DFT results

When a freestanding 4.02-nm-thick (0001)-oriented thin film of Re (rhenium) in P6_3/mmc (18 atomic layers, 300 K, current along [1-100]) is calculated with PBEsol on rescaled r2SCAN geometries (remark: not checked against measurements; a lower magnetic state may have been missed), the ballistic electrical conductance per unit width with a rigid -0.2 eV shift of the Fermi level is 64.1 G₀/nm, the ballistic electrical conductance per unit width with a rigid -0.1 eV shift of the Fermi level is 58.6 G₀/nm, the ballistic electrical conductance per unit width with a rigid +0.1 eV shift of the Fermi level is 52.7 G₀/nm and the ballistic electrical conductance per unit width with a rigid +0.2 eV shift of the Fermi level is 53.5 G₀/nm.

When a freestanding 0.84-nm-thick (100)-oriented thin film of PtSi (platinum monosilicide) in Pnma (12 atomic layers, both faces Si-terminated and cut 0.96 Å above the next Pt layer, 300 K, current along [001]) is calculated with PBEsol + non-self-consistent spin-orbit coupling on rescaled r2SCAN geometries (remark: not checked against measurements), the ballistic electrical conductance per unit width with a rigid +0.2 eV shift of the Fermi level is 3.73 G₀/nm.

We ran r2SCAN meta-GGA on a freestanding 0.62-nm-thick (110)-oriented thin film of CoSi (cobalt monosilicide) in P2_13 (12 atomic layers, both faces Si-terminated and cut 0.58 Å above the next Co/Si layer, with 3.7 F atoms/nm² adsorbed in an ordered layer on the top face, 300 K, current along [1-10]) (remark: not checked against measurements; magnetic here, unlike the bulk, perhaps spuriously; functionals differ widely on its moments; very sensitive to the Fermi level) and found that its conductance per unit width in the ballistic limit is 0.822 G₀/nm, its ballistic conductance normalised to cross-sectional area is 0.103 ×10¹⁵ S/m², its (G_bal/A)/(G_bal/A)_bulk is 1.56, its conductivity relative to bulk at the same constant relaxation time is 2.81, its majority-spin ballistic conductance fraction G_maj/(G_maj + G_min) is 99 % and its fraction of the adsorbate-free film's ballistic conductance along the same lattice direction is 0.636.

We ran RPBE on rescaled PBEsol geometries on a freestanding 1.4-nm-thick (111)-oriented thin film of Ni (nickel) in Fm-3m (7 atomic layers, 300 K, current along [1-21]) (remark: not checked against measurements) and found that its conductance per unit width in the ballistic limit is 26.7 G₀/nm, its ballistic conductance normalised to cross-sectional area is 1.44 ×10¹⁵ S/m², its (G_bal/A)/(G_bal/A)_bulk is 0.832, its conductivity relative to bulk at the same constant relaxation time is 0.862 and its majority-spin ballistic conductance fraction G_maj/(G_maj + G_min) is 33 %.

When a freestanding 3.01-nm-thick (111)-oriented thin film of TiAl (titanium monoaluminide) in P4/mmm (indices of the four-atom cell, 13 atomic layers, 300 K, current along [1-10]) is calculated with PBEsol on rescaled r2SCAN geometries (remark: not checked against measurements; functionals differ widely on its moments), the ballistic electrical conductance per unit width with a rigid -0.2 eV shift of the Fermi level is 24.4 G₀/nm, the ballistic electrical conductance per unit width with a rigid -0.1 eV shift of the Fermi level is 23.4 G₀/nm, the ballistic electrical conductance per unit width with a rigid +0.1 eV shift of the Fermi level is 22.6 G₀/nm and the ballistic electrical conductance per unit width with a rigid +0.2 eV shift of the Fermi level is 21.2 G₀/nm.

We ran r2SCAN meta-GGA on a freestanding 0.82-nm-thick (11-20)-oriented thin film of Al3Cu2 in P-3m1 (4 atomic layers, 300 K, current along [1-100]) (remark: not checked against measurements) and found that its conductance per unit width in the ballistic limit is 5.93 G₀/nm, its ballistic conductance normalised to cross-sectional area is 0.560 ×10¹⁵ S/m², its (G_bal/A)/(G_bal/A)_bulk is 1.00 and its conductivity relative to bulk at the same constant relaxation time is 0.816.

We ran r2SCAN meta-GGA on a free-standing 0.23 nm thick (0001) film of Ti in P63/mmc (1 atomic layer, 300 K, current along [1-100]) (remark: not checked against measurements; magnetic here, unlike the bulk, perhaps spuriously) and found that its ballistic electrical conductance per unit width with a rigid -0.2 eV shift of the Fermi level is 5.02 G₀/nm, its ballistic electrical conductance per unit width with a rigid -0.1 eV shift of the Fermi level is 5.09 G₀/nm, its ballistic electrical conductance per unit width with a rigid +0.1 eV shift of the Fermi level is 4.89 G₀/nm and its ballistic electrical conductance per unit width with a rigid +0.2 eV shift of the Fermi level is 4.73 G₀/nm.

When a freestanding 0.98-nm-thick (100)-oriented thin film of Nb3Al (triniobium aluminide) in Pm-3n (7 atomic layers, both faces Al/Nb-terminated, 300 K, current along the more conductive in-plane <100> axis) is calculated with PBEsol on rescaled r2SCAN geometries (remark: not checked against measurements; functionals differ widely on its moments), the conductance per unit width in the ballistic limit is 6.34 G₀/nm, the ballistic conductance normalised to cross-sectional area is 0.508 ×10¹⁵ S/m², the (G_bal/A)/(G_bal/A)_bulk is 0.525 and the conductivity relative to bulk at the same constant relaxation time is 0.353.

When a freestanding 1.73-nm-thick (100)-oriented thin film of NbAs (niobium monoarsenide) in I4_1md (10 atomic layers, 300 K, current along [001]) is calculated with r2SCAN meta-GGA (remark: not checked against measurements; magnetic here, unlike the bulk, perhaps spuriously; functionals differ widely on its moments), the conductance per unit width in the ballistic limit is 2.20 G₀/nm, the ballistic conductance normalised to cross-sectional area is 0.0984 ×10¹⁵ S/m², the (G_bal/A)/(G_bal/A)_bulk is 4.74, the conductivity relative to bulk at the same constant relaxation time is 3.41 and the majority-spin ballistic conductance fraction G_maj/(G_maj + G_min) is 67 %.

We ran PBEsol on rescaled r2SCAN geometries on a free-standing 1.17 nm thick (001) film of TaAs in I41md (8 atomic layers, unlike faces with the top one Ta-terminated, with 8.4 N atoms/nm² adsorbed in an ordered layer on the top face, 300 K, current along the more conductive in-plane <100> axis) (remark: not checked against measurements) and found that its conductance per unit width in the ballistic limit is 6.00 G₀/nm, its ballistic conductance normalised to cross-sectional area is 0.399 ×10¹⁵ S/m², its (G_bal/A)/(G_bal/A)_bulk is 9.85 and its conductivity relative to bulk at the same constant relaxation time is 6.99.

We ran r2SCAN on rescaled PBEsol geometries on a freestanding 1.19-nm-thick (0001)-oriented thin film of Co (cobalt metal) in P6_3/mmc (6 atomic layers, with 9.6 F atoms/nm² adsorbed in an ordered layer on the top face, 300 K, current along [1-100]) (remark: not checked against measurements) and found that its ballistic electrical conductance per unit width with a rigid -0.2 eV shift of the Fermi level is 13.6 G₀/nm, its ballistic electrical conductance per unit width with a rigid -0.1 eV shift of the Fermi level is 13.4 G₀/nm, its ballistic electrical conductance per unit width with a rigid +0.1 eV shift of the Fermi level is 14.8 G₀/nm and its ballistic electrical conductance per unit width with a rigid +0.2 eV shift of the Fermi level is 15.9 G₀/nm.

When a freestanding 1.18-nm-thick (100)-oriented thin film of AlSc in Pm-3m (7 atomic layers, both faces Al-terminated, 300 K, current along [011]) is calculated with RPBE on rescaled r2SCAN geometries (remark: not checked against measurements), the conductance per unit width in the ballistic limit is 6.18 G₀/nm, the ballistic conductance normalised to cross-sectional area is 0.401 ×10¹⁵ S/m², the (G_bal/A)/(G_bal/A)_bulk is 1.03 and the conductivity relative to bulk at the same constant relaxation time is 1.09.

When a freestanding 0.22-nm-thick (0001)-oriented thin film of TaSi2 (tantalum disilicide) in P6_222 (1 atomic layer, 300 K, current along [11-20]) is calculated with r2SCAN meta-GGA (remark: not checked against measurements; the relaxation wasn't fully converged; magnetic here, unlike the bulk, perhaps spuriously; the density wasn't fully converged), the ballistic electrical conductance per unit width with a rigid -0.2 eV shift of the Fermi level is 4.47 G₀/nm, the ballistic electrical conductance per unit width with a rigid -0.1 eV shift of the Fermi level is 4.46 G₀/nm, the ballistic electrical conductance per unit width with a rigid +0.1 eV shift of the Fermi level is 4.66 G₀/nm and the ballistic electrical conductance per unit width with a rigid +0.2 eV shift of the Fermi level is 4.38 G₀/nm.

We ran RPBE on rescaled r2SCAN geometries on a freestanding 0.73-nm-thick (100)-oriented thin film of AlPt in P2_13 (6 atomic layers, both faces Al/Pt-terminated and cut 0.92 Å above the next Al/Pt layer, with 4.2 Cl atoms/nm² adsorbed in an ordered layer on the top face, 300 K, current along the less conductive in-plane <100> axis) (remark: not checked against measurements) and found that its conductance per unit width in the ballistic limit is 3.59 G₀/nm, its ballistic conductance normalised to cross-sectional area is 0.375 ×10¹⁵ S/m², its (G_bal/A)/(G_bal/A)_bulk is 1.62, its conductivity relative to bulk at the same constant relaxation time is 1.61 and its fraction of the adsorbate-free film's ballistic conductance along the same lattice direction is 0.783.

We ran r2SCAN meta-GGA on a freestanding 1.12-nm-thick (110)-oriented thin film of HfN (hafnium(III) nitride) in Fm-3m (7 atomic layers, 300 K, current along [001]) (remark: not checked against measurements; magnetic here, unlike the bulk, perhaps spuriously) and found that its conductance per unit width in the ballistic limit is 11.6 G₀/nm, its ballistic conductance normalised to cross-sectional area is 0.807 ×10¹⁵ S/m², its (G_bal/A)/(G_bal/A)_bulk is 0.753, its conductivity relative to bulk at the same constant relaxation time is 0.579 and its majority-spin ballistic conductance fraction G_maj/(G_maj + G_min) is 51 %.

When a freestanding 0.73-nm-thick (100)-oriented thin film of OsSi (osmium monosilicide) in Pm-3m (5 atomic layers, both faces Si-terminated, 300 K, current along [011]) is calculated with PBEsol on rescaled r2SCAN geometries (remark: not checked against measurements; a lower magnetic state may have been missed; functionals differ widely on its moments), the conductance per unit width in the ballistic limit is 9.35 G₀/nm, the ballistic conductance normalised to cross-sectional area is 0.987 ×10¹⁵ S/m², the (G_bal/A)/(G_bal/A)_bulk is 2.10 and the conductivity relative to bulk at the same constant relaxation time is 0.738.

We ran RPBE on rescaled r2SCAN geometries on a freestanding 2.96-nm-thick (110)-oriented thin film of Rh (elemental rhodium) in Fm-3m (22 atomic layers, 300 K, current along [1-10]) (remark: not checked against measurements; functionals differ widely on its moments) and found that its conductance per unit width in the ballistic limit is 65.8 G₀/nm, its ballistic conductance normalised to cross-sectional area is 1.70 ×10¹⁵ S/m², its (G_bal/A)/(G_bal/A)_bulk is 0.752 and its conductivity relative to bulk at the same constant relaxation time is 0.605.

We ran PBEsol on rescaled r2SCAN geometries on a freestanding 1.13-nm-thick (101)-oriented thin film of W2N (ditungsten nitride) in I4_1/amd (18 atomic layers, both faces W-terminated and cut 0.94 Å above the next N/W layer, 300 K, current along [1-1-1]) (remark: not checked against measurements; functionals differ widely on its moments) and found that its ballistic electrical conductance per unit width with a rigid -0.2 eV shift of the Fermi level is 5.87 G₀/nm, its ballistic electrical conductance per unit width with a rigid -0.1 eV shift of the Fermi level is 5.82 G₀/nm, its ballistic electrical conductance per unit width with a rigid +0.1 eV shift of the Fermi level is 6.16 G₀/nm and its ballistic electrical conductance per unit width with a rigid +0.2 eV shift of the Fermi level is 5.40 G₀/nm.

We ran PBEsol on rescaled r2SCAN geometries on a freestanding 1.94-nm-thick (100)-oriented thin film of IrSi (iridium monosilicide) in Pnma (21 atomic layers, both faces Si-terminated and cut 1.00 Å above the next Ir layer, 300 K, current along [010]) (remark: not checked against measurements) and found that its ballistic electrical conductance per unit width with a rigid -0.2 eV shift of the Fermi level is 15.6 G₀/nm, its ballistic electrical conductance per unit width with a rigid -0.1 eV shift of the Fermi level is 16.8 G₀/nm, its ballistic electrical conductance per unit width with a rigid +0.1 eV shift of the Fermi level is 15.6 G₀/nm and its ballistic electrical conductance per unit width with a rigid +0.2 eV shift of the Fermi level is 14.3 G₀/nm.

We ran r2SCAN meta-GGA on a free-standing 1.4 nm thick (11-20) film of Ni2Al3 in P-3m1 (7 atomic layers, 300 K, current along [1-100]) (remark: not checked against measurements) and found that its ballistic electrical conductance per unit width with a rigid -0.2 eV shift of the Fermi level is 10.6 G₀/nm, its ballistic electrical conductance per unit width with a rigid -0.1 eV shift of the Fermi level is 10.3 G₀/nm, its ballistic electrical conductance per unit width with a rigid +0.1 eV shift of the Fermi level is 10.1 G₀/nm and its ballistic electrical conductance per unit width with a rigid +0.2 eV shift of the Fermi level is 10.3 G₀/nm.

When a free-standing 1.19 nm thick (111) film of Au in Fm-3m (5 atomic layers, with 6.8 O atoms/nm² adsorbed in an ordered layer on the top face, 300 K, current along [10-1]) is calculated with RPBE on rescaled r2SCAN geometries (remark: not checked against measurements; partly reconstructed from the ideal cut), the conductance per unit width in the ballistic limit is 8.78 G₀/nm, the ballistic conductance normalised to cross-sectional area is 0.561 ×10¹⁵ S/m², the (G_bal/A)/(G_bal/A)_bulk is 0.643, the conductivity relative to bulk at the same constant relaxation time is 0.497 and the fraction of the adsorbate-free film's ballistic conductance along the same lattice direction is 0.620.

We ran PBEsol on rescaled r2SCAN geometries on a freestanding 1.28-nm-thick (0001)-oriented thin film of WC (tungsten monocarbide) in P-6m2 (9 atomic layers, both faces W-terminated, with 6.8 Cl atoms/nm² adsorbed in an ordered layer on the top face, 300 K, current along [1-100]) (remark: not checked against measurements; the adsorbed atoms are so close that they probably repel and overlap) and found that its ballistic electrical conductance per unit width with a rigid -0.2 eV shift of the Fermi level is 5.71 G₀/nm, its ballistic electrical conductance per unit width with a rigid -0.1 eV shift of the Fermi level is 5.99 G₀/nm, its ballistic electrical conductance per unit width with a rigid +0.1 eV shift of the Fermi level is 6.65 G₀/nm and its ballistic electrical conductance per unit width with a rigid +0.2 eV shift of the Fermi level is 6.98 G₀/nm.

We ran PBEsol on rescaled r2SCAN geometries on a freestanding 0.65-nm-thick (0001)-oriented thin film of Os (osmium) in P6_3/mmc (3 atomic layers, with 7.7 F atoms/nm² adsorbed in an ordered layer on the top face, 300 K, current along [11-20]) (remark: not checked against measurements) and found that its ballistic electrical conductance per unit width with a rigid -0.2 eV shift of the Fermi level is 8.68 G₀/nm, its ballistic electrical conductance per unit width with a rigid -0.1 eV shift of the Fermi level is 8.40 G₀/nm, its ballistic electrical conductance per unit width with a rigid +0.1 eV shift of the Fermi level is 9.03 G₀/nm and its ballistic electrical conductance per unit width with a rigid +0.2 eV shift of the Fermi level is 9.31 G₀/nm.

We ran r2SCAN meta-GGA on a freestanding 1.05-nm-thick (100)-oriented thin film of AlOs in Pm-3m (7 atomic layers, both faces Al-terminated, 300 K, current along [010]) (remark: not checked against measurements) and found that its ballistic electrical conductance per unit width with a rigid -0.2 eV shift of the Fermi level is 13.6 G₀/nm, its ballistic electrical conductance per unit width with a rigid -0.1 eV shift of the Fermi level is 13.6 G₀/nm, its ballistic electrical conductance per unit width with a rigid +0.1 eV shift of the Fermi level is 10.4 G₀/nm and its ballistic electrical conductance per unit width with a rigid +0.2 eV shift of the Fermi level is 8.13 G₀/nm.

We ran r2SCAN meta-GGA on a freestanding 0.47-nm-thick (110)-oriented thin film of HfSi2 (hafnium disilicide) in Cmcm (8 atomic layers, both faces Si-terminated and cut 0.38 Å above the next Si layer, 300 K, current along [1-10]) (remark: not checked against measurements) and found that its conductance per unit width in the ballistic limit is 1.80 G₀/nm, its ballistic conductance normalised to cross-sectional area is 0.294 ×10¹⁵ S/m², its (G_bal/A)/(G_bal/A)_bulk is 1.21 and its conductivity relative to bulk at the same constant relaxation time is 0.992.

When a freestanding 1.12-nm-thick (110)-oriented thin film of W (wolfram) in Im-3m (5 atomic layers, with 7 O atoms/nm² adsorbed in an ordered layer on the top face, 300 K, current along [1-1-1]) is calculated with RPBE on rescaled r2SCAN geometries (remark: not checked against measurements), the ballistic electrical conductance per unit width with a rigid -0.2 eV shift of the Fermi level is 11.0 G₀/nm, the ballistic electrical conductance per unit width with a rigid -0.1 eV shift of the Fermi level is 11.0 G₀/nm, the ballistic electrical conductance per unit width with a rigid +0.1 eV shift of the Fermi level is 13.1 G₀/nm and the ballistic electrical conductance per unit width with a rigid +0.2 eV shift of the Fermi level is 13.1 G₀/nm.

We ran r2SCAN meta-GGA on a freestanding 0.84-nm-thick (110)-oriented thin film of ZrSi2 (zirconium disilicide) in Cmcm (14 atomic layers, both faces Si-terminated and cut 0.37 Å above the next Si layer, 300 K, current along [001]) (remark: not checked against measurements) and found that its conductance per unit width in the ballistic limit is 4.14 G₀/nm, its ballistic conductance normalised to cross-sectional area is 0.384 ×10¹⁵ S/m², its (G_bal/A)/(G_bal/A)_bulk is 1.02 and its conductivity relative to bulk at the same constant relaxation time is 0.603.

We ran PBEsol + non-self-consistent spin-orbit coupling on rescaled r2SCAN geometries on a freestanding 1.68-nm-thick (100)-oriented thin film of PdSi (palladium monosilicide) in Pnma (24 atomic layers, both faces Si-terminated and cut 0.97 Å above the next Pd layer, 300 K, current along [010]) (remark: not checked against measurements) and found that its ballistic electrical conductance per unit width with a rigid -0.2 eV shift of the Fermi level is 9.23 G₀/nm, its ballistic electrical conductance per unit width with a rigid -0.1 eV shift of the Fermi level is 8.49 G₀/nm, its ballistic electrical conductance per unit width with a rigid +0.1 eV shift of the Fermi level is 8.21 G₀/nm and its ballistic electrical conductance per unit width with a rigid +0.2 eV shift of the Fermi level is 8.40 G₀/nm.

We ran RPBE on rescaled r2SCAN geometries on a freestanding 1.24-nm-thick (010)-oriented thin film of TiSi2 (titanium disilicide) in Fddd (with a the shortest axis and c the longest, 18 atomic layers, both faces Si-terminated and cut 0.72 Å above the next Ti layer, with 4.9 O atoms/nm² adsorbed in an ordered layer on the top face, 300 K, current along [100]) (remark: not checked against measurements) and found that its ballistic electrical conductance per unit width with a rigid -0.2 eV shift of the Fermi level is 8.58 G₀/nm, its ballistic electrical conductance per unit width with a rigid -0.1 eV shift of the Fermi level is 8.83 G₀/nm, its ballistic electrical conductance per unit width with a rigid +0.1 eV shift of the Fermi level is 7.75 G₀/nm and its ballistic electrical conductance per unit width with a rigid +0.2 eV shift of the Fermi level is 6.75 G₀/nm.

We ran RPBE on rescaled r2SCAN geometries on a freestanding 1.19-nm-thick (001)-oriented thin film of Mo2N (dimolybdenum nitride) in I4_1/amd (18 atomic layers, 300 K, current along the less conductive in-plane <100> axis) (remark: not checked against measurements) and found that its conductance per unit width in the ballistic limit is 6.26 G₀/nm, its ballistic conductance normalised to cross-sectional area is 0.405 ×10¹⁵ S/m², its (G_bal/A)/(G_bal/A)_bulk is 0.439 and its conductivity relative to bulk at the same constant relaxation time is 0.280.

We ran RPBE on rescaled r2SCAN geometries on a freestanding 5.12-nm-thick (111)-oriented thin film of Ir (iridium) in Fm-3m (23 atomic layers, 300 K, current along [1-21]) (remark: not checked against measurements) and found that its ballistic electrical conductance per unit width with a rigid -0.2 eV shift of the Fermi level is 111 G₀/nm, its ballistic electrical conductance per unit width with a rigid -0.1 eV shift of the Fermi level is 110 G₀/nm, its ballistic electrical conductance per unit width with a rigid +0.1 eV shift of the Fermi level is 108 G₀/nm and its ballistic electrical conductance per unit width with a rigid +0.2 eV shift of the Fermi level is 109 G₀/nm.

When a freestanding 0.71-nm-thick (001)-oriented thin film of Al3Os2 in I4/mmm (5 atomic layers, both faces Al-terminated and cut 1.26 Å above the next Os layer, 300 K, current along [010]) is calculated with PBEsol on rescaled r2SCAN geometries (remark: not checked against measurements), the conductance per unit width in the ballistic limit is 4.59 G₀/nm, the ballistic conductance normalised to cross-sectional area is 0.502 ×10¹⁵ S/m², the (G_bal/A)/(G_bal/A)_bulk is 0.900 and the conductivity relative to bulk at the same constant relaxation time is 1.00.